Q: What does r2SCAN+rVV10 with HSE06 band edges give for P63/mmc Ti2InN(0001) on Ibam SiSe2(010) (remark: this method failed a lab check: a barrier's change between two metals on one substrate)?
A: The electron barrier is 1.41 eV and the hole barrier is 1.25 eV.

Task: estimate the r2SCAN result for a crystalline WN/a-ZrO₂ stack, interfacial oxygen 2 nm⁻² (remark: a learned potential made the glass; this method failed its lab check).
Answer: effective work function 4.175 eV

Task: estimate the r2SCAN result for an Ir₃Ni/a-Al₂O₃ stack (remark: a learned potential made the glass; this method failed a lab check: effective work function on HfO₂).
Answer: effective work function 4.933 eV

Q: What does r2SCAN+rVV10 with HSE06 band edges give for L12 ThRh₃(100)/t-ZrO₂(001) (remark: this method failed a lab check: a barrier's change between two metals on one substrate)?
A: The electron barrier is 1.63 eV and the hole barrier is 4.06 eV.

Q: What does r2SCAN+rVV10 give for a Cu(001) coating on HfO₂(111) (baddeleyite structure) (remark: this method failed a lab check: a work of adhesion's change between two substrates)?
A: The work of separation is 1.05 J/m², the work of adhesion (at most twice the metal's surface energy) is 1.05 J/m² and the contact angle is 119 degrees.

Task: estimate the HSE06 + SOC result for the AlPSb (Sb content 43.75%)–GaAsP (P content 37.5%) heterointerface, (001) orientation, at the in-plane lattice constant of GaAs.
Answer: electron barrier from the first layer into the second 0.251 eV, hole barrier from the first layer into the second 0.121 eV, theoretical first layer's gap 1.234 eV and theoretical second layer's gap 1.605 eV

Task: estimate the dielectric-dependent PBE0 result for an a-Ca₀.₆Ti₀.₄O₁.₄ gate dielectric on 4H-SiC (remark: a learned potential made the glass).
Answer: theoretical insulator gap 5.959 eV

Q: What does r2SCAN+rVV10 give for a film of orthorhombic Ru₅Si₃(110) on full-Heusler Co₂MnAl(110)?
A: The work of separation is 4.97 J/m², the shortest distance across is 2.30 Å and the contact potential is 0.01 eV.